Simulation summary

Q: What does HSE06 give for Cd2SeS in P-4m2?
A: The calculated band gap is 1.83 eV.

Task: estimate the HSE06@PBE result for beta-Ga2O3 (100) in C2/m (6.0 Å film).
Answer: calculated band gap 3.95 eV
In the lab, bulk Ga2O3 (β, C2/m) shows an optical gap of 4.7 eV (single crystal, (100) face, UV transmission).